a-In–Ga–Zn–O with cation ratio In:Ga:Zn = 2:1:2, defects: none; LAK on r²SCAN geometries (remark: such values missed their lab check; a learned potential made the glass); mean size of the quadrupole coupling C_Q of ¹⁷O (mean over 7 quenched samples) 3.04 MHz; mean size of the quadrupole coupling C_Q of ¹⁷O (lowest of 7 quenched samples) 2.86 MHz; mean size of the quadrupole coupling C_Q of ¹⁷O (highest of 7 quenched samples) 3.20 MHz; scatter (1σ) of the mean size of the quadrupole coupling C_Q of ¹⁷O (over 7 quenched samples) 0.13 MHz; mean size of the quadrupole coupling C_Q of ⁶⁷Zn (mean over 7 quenched samples) 21.0 MHz; mean size of the quadrupole coupling C_Q of ⁶⁷Zn (lowest of 7 quenched samples) 19.0 MHz